Calculated properties

Compound	Space group	Functional	Spontaneous polarisation [μC/cm²]
rhombohedral ScGaO3	R3c, rhombohedral	r²SCAN, at 0 K, by one route	108.9
rhombohedral RbPbF3	R3c, rhombohedral	r²SCAN, at 0 K, by one route	0.3
monoclinic Li5Al10Nb3V2N20	P21, monoclinic	r²SCAN, at 0 K, by one route	123.9
rhombohedral LiFeTi2O6	R3, rhombohedral	r²SCAN+U, at 0 K, by one route	99.4